Calculated properties

PBE0-D3(BJ) gives the gas-phase reaction WF2Cl4 → WF2Cl3 + Cl a R(W-Cl_LG) in the reactant, LG = leaving group of 2.277 Å, a total Wiberg-Mayer bond order to the dissociating ligand of 0.94, a relaxed stretching force constant of the bond being broken of 243 N/m, a q_Bader(leaving ligand) in the reactant of -0.43 e and an electronic dissociation energy to unrelaxed fragments of 328 kJ/mol.
PBE0-D3(BJ) predicts that the gas-phase reaction WCl4(OH)2 → WCl3(OH)2 + Cl has a R(W-Cl_LG) in the reactant, LG = leaving group of 2.386 Å, a total Wiberg-Mayer bond order to the dissociating ligand of 0.70, a relaxed stretching force constant of the bond being broken of 146 N/m, a q_Bader(leaving ligand) in the reactant of -0.56 e and an electronic dissociation energy to unrelaxed fragments of 317 kJ/mol.